Compound & Functional & C–H distance in the transition state, breaking bond [Å] & TS imaginary mode frequency with a frozen slab (absolute value) [1/cm] & net QTAIM charge on the adsorbate in the transition state [e] & ΔE$_{ZPE}$‡ for the forward reaction [eV] \\
\hline
dissociation of adsorbed CH$_{2}$CC into adsorbed CHCC and H on the Hf/N-terminated HfN(100) surface & rev-vdW-DF2 & 1.76 & 850 & -1.63 & -0.17 \\